GaBP₂ in No. 8 by r²SCAN → Vickers hardness (empirical estimate) 13.54 GPa, longitudinal speed of sound in a polycrystal 7.903 km/s, transverse speed of sound in a polycrystal 4.871 km/s, elastic Debye temperature 639.6 K